Calculated properties

Within r2SCAN, nickel platinum silver oxide (NiPtAg2O4) (space group P2/m) (-1.5% uniaxial strain parallel to [010]) is found to have a mean atomic volume of 12.7 Å³ per atom.

potassium gallium aluminum oxide (K2GaAlO4) (space group I-4) was studied in mBEEF, where its mean atomic volume equals 15.0 Å³ per atom.

Within HSE06, intermetallic Fe2Pt (space group Cmmm) is found to have a mean atomic volume of 13.8 Å³ per atom.

BSi2P (space group I-42d) (at 4 GPa) was studied in HSE06, where its mean atomic volume equals 14.7 Å³ per atom.